Compound & Space group & Functional & Result \\
\hline
monoclinic Sr3Al2Sb4 & C2/c, monoclinic & r²SCAN+rVV10 & nearest neighbours (Al–Sb) 2.66 Å; nearest neighbours (Sr–Sb) 3.25 Å \\
hexagonal ScMgIn & P-62m, hexagonal & r2SCAN & nearest neighbours (Mg–In) 2.81 Å; nearest neighbours (Sc–In) 3.11 Å \\
tetragonal Sr4Sn3O10 & I4/mmm, tetragonal & r2SCAN & bulk modulus 147 GPa \\
YbCr2Si2 & I4/mmm & r2SCAN & elastic constant (C11) 133 GPa; elastic constant (C12) 57.6 GPa; elastic constant (C13) 52.8 GPa; elastic constant (C33) 211 GPa; elastic constant (C44) 80.4 GPa; elastic constant (C66) 65.2 GPa \\
BaGa3Sn & I4mm & r2SCAN & electrons per atom (filled shells, Sn 5s) 1.3; band centre from the Fermi level (filled shells, Sn 5s) -7.83 eV; electrons per atom (filled shells, Sn 5p) 2.9; band centre from the Fermi level (filled shells, Sn 5p) -3.17 eV \\
monoclinic C8H4F3N & P21/c, monoclinic & HSE06 & computed least direct gap 4.77 eV; computed band gap with spin-orbit coupling 4.77 eV \\
orthorhombic AgSeF5 & Pnma, orthorhombic & r²SCAN+rVV10 & field gradient Vzz (Ag) 0.66 ×10²¹ V/m²; field gradient's asymmetry (Ag) 0.07; field gradient Vzz (Se) -21.2 ×10²¹ V/m²; field gradient's asymmetry (Se) 0.01 \\
orthorhombic Ca3InH2 & Cmcm, orthorhombic & r2SCAN & magnetisation 0.079 T; spin polarisation at Fermi level -40 % \\